First-principles data

PBEsol predicts that Ge2BiSbTe5 (Cm) has a shortest interatomic contact of 2.737 Å.
PBE gives WMo6 (C2/m) a shortest interatomic contact of 2.735 Å.
BLYP predicts that a neutral Ti vacancy (site 2 of 2) in HfTiSi3Ge (Cm) (24-atom cell) has a DOS within ~0.4 eV of EF of 0.306 states/eV per atom.
r2SCAN gives RuAl2 (I4/mmm) a unit-cell edge length a of 3.122 Å and a unit-cell parameter c of 8.438 Å.